DFT results

tetragonal MgZn2F6(110) [#136] (terminated by 3 F over Mg2Zn4F6) was studied in r2SCAN, where its shift of the outer F atoms toward the vacuum, relative to the slab midplane equals -0.01 Å.

orthorhombic CuMnVO4(010) [#63] (terminated by a half-occupied layer of O over Cu, V, 2 O, 2 Mn, 2 O, V, Cu and 4 O) was studied in r2SCAN+U, where its shift of the outer O atoms toward the vacuum, relative to the slab midplane equals 0.01 Å.

cubic W3Mo(110) [#225] (terminated by W3Mo over W3Mo) was studied in r2SCAN, where its shift of the outer W atoms toward the vacuum, relative to the slab midplane equals -0.09 Å and its shift of the outer Mo atoms toward the vacuum, relative to the slab midplane equals -0.06 Å.

Within r2SCAN, orthorhombic MnSiN2(010) [#33] (terminated by N over MnSi) is found to have a shift of the outer N atoms toward the vacuum, relative to the slab midplane of -0.02 Å.

orthorhombic Ba2Si5N8(010) [#31] (terminated by Si over 2 N) was studied in r2SCAN, where its shift of the outer Si atoms toward the vacuum, relative to the slab midplane equals -0.05 Å.

Within r2SCAN, triclinic RuP3(100) [#2] (terminated by P over 2 P) is found to have a shift of the outer P atoms toward the vacuum, relative to the slab midplane of 0.09 Å.

orthorhombic Ba3Cu2O5(001) [#71] (terminated by BaO over CuO) was studied in r2SCAN, where its shift of the outer Ba atoms toward the vacuum, relative to the slab midplane equals 0.02 Å and its shift of the outer O atoms toward the vacuum, relative to the slab midplane equals -0.02 Å.

Within r2SCAN, hexagonal Mg2InN(10-10) [#194] (terminated by In (out of Mg2In) over 2 Mg (out of Mg2In) and 2 N) is found to have a shift of the outer In atoms toward the vacuum, relative to the slab midplane of -0.31 Å.

hexagonal LiHg3(10-11) [#194] (terminated by LiHg over 2 Hg) was studied in r2SCAN, where its shift of the outer Hg atoms toward the vacuum, relative to the slab midplane equals 0.12 Å and its shift of the outer Li atoms toward the vacuum, relative to the slab midplane equals -0.30 Å.

Within r2SCAN, hexagonal Nd3FeGaSe7(11-20) [#173] (terminated by Nd over Nd and Se) is found to have a shift of the outer Nd atoms toward the vacuum, relative to the slab midplane of -0.43 Å.

tetragonal Zr2Ni2GaBi(101) [#122] (terminated by a half-occupied layer of Ni over ZrBi, Ni and ZrGa) was studied in r2SCAN, where its shift of the outer Ni atoms toward the vacuum, relative to the slab midplane equals -0.28 Å.

Within r2SCAN, orthorhombic Sr2SnO4(001) [#64] (terminated by a half-occupied layer of O over O) is found to have a shift of the outer O atoms toward the vacuum, relative to the slab midplane of -0.39 Å.

Within r2SCAN, AlB2-type YB2(0001) [#191] (terminated by a half-occupied layer of Y over 2 B) is found to have a shift of the outer Y atoms toward the vacuum, relative to the slab midplane of -0.19 Å.

monoclinic C6H12N2NiO6(100) [#4] (terminated by H (out of CH2) over a half-occupied layer of H, OH (out of COH), C (out of COH), a half-occupied layer of H, CH (out of CH2), C, H and N) was studied in r2SCAN+U+rVV10, where its shift of the outer H atoms toward the vacuum, relative to the slab midplane equals -0.03 Å.

The (110) surface of Nb2RuPdSn2 [I-42d] (ending in Nb2RuPdSn2 over Nb2RuPdSn2) was studied in r2SCAN, where its shift of the outer Nb atoms toward the vacuum, relative to the slab midplane equals -0.16 Å, its shift of the outer Sn atoms toward the vacuum, relative to the slab midplane equals 0.22 Å, its shift of the outer Pd atoms toward the vacuum, relative to the slab midplane equals -0.08 Å and its shift of the outer Ru atoms toward the vacuum, relative to the slab midplane equals -0.14 Å.

Within r2SCAN, rocksalt MnN(100) [#225] (terminated by MnN over MnN) is found to have a shift of the outer Mn atoms toward the vacuum, relative to the slab midplane of -0.07 Å and a shift of the outer N atoms toward the vacuum, relative to the slab midplane of -0.07 Å.